Simulation summary

* MgScPd5Pt (#24): r2SCAN+SOC density of states N(E) averaged over approximately EF ± 0.4 eV 0.791 states/eV per atom
* L12 Ni3Ge, Si-for-Ge substitution (SiGe), on 1 of 8 sublattice sites: DFT (r2SCAN) density of states N(E) averaged over approximately EF ± 0.4 eV 0.638 states/eV per atom
* MgTi3Co4 (#166), neutral antisite Ti on the Mg sublattice (TiMg), periodic cell with 32 atoms: DFT (r2SCAN) density of states N(E) averaged over approximately EF ± 0.4 eV 0.410 states/eV per atom, DOS spin polarization near EF 73.87 %, cell spin magnetic moment 10.08 μB, maximum atom-resolved spin moment 1.233 μB
* ZrTiSn (#129), Ta-for-Zr substitution (TaZr), on 1 of 8 sublattice sites: DFT-PBEsol density of states N(E) averaged over approximately EF ± 0.4 eV 0.894 states/eV per atom
* Sr5Ag2Zn (#69), Y-for-Sr substitution (YSr) (9-fold site), on 1 of 20 sublattice sites: optB88-vdW density of states N(E) averaged over approximately EF ± 0.4 eV 0.861 states/eV per atom
* NbW3Se8 (#25), Cl-for-Se substitution (ClSe) (site 2 of 4), on 1 of 16 sublattice sites: SG4 density of states N(E) averaged over approximately EF ± 0.4 eV 0.316 states/eV per atom
* Ta2Nb2Cr3 (#156): DFT (LDA) density of states N(E) averaged over approximately EF ± 0.4 eV 0.963 states/eV per atom
* Co5NiB2 (#31), P-for-B substitution (PB) (site 2 of 2), on 1 of 8 sublattice sites: DFT (r2SCAN) density of states N(E) averaged over approximately EF ± 0.4 eV 0.770 states/eV per atom, DOS spin polarization near EF -59.77 %, cell spin magnetic moment 29.63 μB, maximum atom-resolved spin moment 1.637 μB